DFT (r2SCAN) gives BaMg2PtGa [I4mm, tetragonal] a mean Bader basin volume (Ba) of 27.2 Å³, a mean Bader basin volume (Mg) of 8.5 Å³, a mean Bader basin volume (Pt) of 41.2 Å³ and a mean Bader basin volume (Ga) of 36.2 Å³.
DFT (r2SCAN) gives MnFeCo2 [P4/mmm, tetragonal] a mean Bader basin volume (Mn) of 10.6 Å³, a mean Bader basin volume (Fe) of 10.9 Å³ and a mean Bader basin volume (Co) of 12.2 Å³.
r2SCAN+rVV10 predicts that BaPtCuBi2 [P21/m, monoclinic] has a mean Bader basin volume (Ba) of 26.8 Å³, a mean Bader basin volume (Pt) of 27.0 Å³, a mean Bader basin volume (Cu) of 17.9 Å³ and a mean Bader basin volume (Bi) of 28.1 Å³.
DFT (r2SCAN) predicts that EuMgCdAs2 [P3m1] has a mean Bader basin volume (Eu) of 21.1 Å³, a mean Bader basin volume (Mg) of 7.0 Å³, a mean Bader basin volume (Cd) of 22.5 Å³ and a mean Bader basin volume (As) of 36.2 Å³.
DFT (r2SCAN) gives TaPt2Zn2 [Cmmm, orthorhombic] a mean Bader basin volume (Ta) of 13.1 Å³, a mean Bader basin volume (Pt) of 19.2 Å³ and a mean Bader basin volume (Zn) of 11.6 Å³.
r2SCAN+U predicts that Ba3Ti2VO9 [C2/m, monoclinic] has a mean Bader basin volume (Ba) of 20.2 Å³, a mean Bader basin volume (Ti) of 7.0 Å³, a mean Bader basin volume (V) of 7.1 Å³ and a mean Bader basin volume (O) of 12.1 Å³.
DFT (r2SCAN) gives AuSbTeO6 [P-31c, trigonal] a mean Bader basin volume (Au) of 21.9 Å³, a mean Bader basin volume (Sb) of 9.5 Å³, a mean Bader basin volume (Te) of 9.1 Å³ and a mean Bader basin volume (O) of 14.2 Å³.
DFT (r2SCAN) gives LaRuGeSi2 [I4mm] a mean Bader basin volume (La) of 20.8 Å³, a mean Bader basin volume (Ru) of 21.0 Å³, a mean Bader basin volume (Ge) of 19.8 Å³ and a mean Bader basin volume (Si) of 16.0 Å³.